Simulation summary

Within PBEsol on r2SCAN geometries, one impact of a neutral 5 eV Cl atom on Si(100)-(2×1), with one Br on each dimer atom (incident along the normal, on a line that passes 0.93 Å from Br 2.1 Å above the top and 0.70 Å from Si at the top, slab at 0 K, at the moment of the greatest force on the projectile) (remark: not checked against measurements; one trajectory, not a mean) is found to have an E_pot relative to the resting slab plus the isolated projectile of 1.98 eV. One impact of a neutral 25 eV Ar atom on hydroxylated m-HfO₂(1̄11) slab, 2.3 OH nm⁻² terminal and 2.3 OH nm⁻² bridging, after exchanging 4.6 OH per nm² for F (incident along the surface normal, aim point 0.1 Å from the topmost Hf, trajectory 1.88 Å from F (0.6 Å above the top) and 0.10 Å from Hf (0.4 Å below the top), T = 0 K, at peak force on the projectile) was studied in RPBE on r2SCAN geometries (remark: not checked against measurements; one trajectory, not a mean), where its E_pot relative to the resting slab plus the isolated projectile equals 21.61 eV.